Calculated properties

r²SCAN+rVV10 gives the band of the antisymmetric deformation of CH3 bonded to O (2 modes per cell) at the reacting site after the step O-H* + Si(nPr)(OMe)3 → O-Si(nPr)(OMe)2* + MeOH on α-cristobalite SiO2(101) with 4.9 single silanols per nm² (1.6 nm² cell) (remark: not checked against measurements; the product may have lower forms) an IR band intensity per simulation cell (electric field along the surface normal) of 2.3 km/mol.

RPBE on r²SCAN geometries predicts that the midpoint of the slip by 1/6[11-2] on (111) in a random fcc Ir0.667Ru0.333 alloy (without segregation) (remark: not checked against measurements) has a generalized stacking fault energy per unit area of 657 mJ/m².

rev-vdW-DF2 predicts that a single Ru adatom on Ru(0001), with a full layer of H in fcc hollows (remark: the same calculation in r2SCAN+rVV10 missed its lab check on barriers; the adatom is metastable, as it's lower once it enters or rearranges the surface; it has partly or wholly broken a bond of the surface; functionals disagree on its spin) has a minimum activation energy for surface diffusion by hopping of 0.459 eV.

RPBE//rev-vdW-DF2 predicts that decomposition of surface-bound CHC to surface CH and a C adatom on Si-terminated tetragonal MoSi<sub>2</sub>(112) (remark: a much lower path may exist) has an activation energy (E<sub>a</sub>) relative to the adsorbed reactant state of 2.16 eV.